Be on Al's site next to Zn on Al's site in wurtzite AlN (P63mc) (charge -1, spin 1/2, about Cs symmetry, nucleus: N with 4 Al at 1.88 to 1.90 Å, 2.92 Å from the atom with the most spin, mean of 2 alike) was studied in HSE06, where its ¹⁴N A-tensor eigenvalue of smallest magnitude equals 0.48 MHz, its ¹⁴N principal hyperfine coupling constant (middle by magnitude) equals 0.52 MHz, its largest-magnitude principal value of the ¹⁴N hyperfine tensor equals 5.82 MHz and its core-polarization contribution to the ¹⁴N isotropic hyperfine coupling constant equals -1.62 MHz.

A S-for-N substitution neighboring a Ca-for-Ga substitution ($\mathrm{S_{N}}$–$\mathrm{Ca_{Ga}}$) in wurtzite GaN (P6$_{3}$mc, #186) (charge +1, spin 1/2, about Cs symmetry, nucleus: N with 4 Ga at 1.92 to 1.96 Å, 2.86 Å from the atom with the most spin, mean of 2 alike) was studied in HSE06, where its ¹⁴N A-tensor eigenvalue of smallest magnitude equals 0.88 MHz, its ¹⁴N principal hyperfine coupling constant (middle by magnitude) equals 0.90 MHz, its largest-magnitude principal value of the ¹⁴N hyperfine tensor equals 11.0 MHz and its core-polarization contribution to the ¹⁴N isotropic hyperfine coupling constant equals -3.30 MHz.

Zn incorporated on the B sublattice in c-BN (charge +1, spin 1, about C3v symmetry, nucleus: N with 4 B at 1.55 to 1.57 Å, 2.38 Å from the atom with the most spin, mean of 3 alike) was studied in HSE06, where its ¹⁴N A-tensor eigenvalue of smallest magnitude equals 0.15 MHz, its ¹⁴N principal hyperfine coupling constant (middle by magnitude) equals 0.17 MHz, its largest-magnitude principal value of the ¹⁴N hyperfine tensor equals 3.98 MHz and its core-polarization contribution to the ¹⁴N isotropic hyperfine coupling constant equals -1.27 MHz.